Computed values

formula	space group	theory	net magnetic moment μ [μB per atom]
CsNiAuF₆	I4̄m2, No. 119	r2SCAN+U	0.00
lithium antimonate	Fddd, No. 70	DFT (PBE)	0.00